Simulation summary

## surface obtained by adding 4.8 Cl atoms per nm² to bare Mo(110), recoil ejection of MoCl2 from the surface, kick along the outward normal to the group MoCl2 as a whole with ligands that it shared with its neighbours, which has 10 Mo-Mo and 4 Cl-Mo bonds to the surface and whose Mo lies 1.82 Å below the highest atom, 0.84 nm² cell at 0 K
r2SCAN molecular dynamics results
remark: not checked against measurements
estimated outward kinetic energy of the ejected MoCl2 after a recoil of 9.885 eV: 0.21 eV
estimated outward kinetic energy of the ejected MoCl2 after a recoil of 14.58 eV: 4.94 eV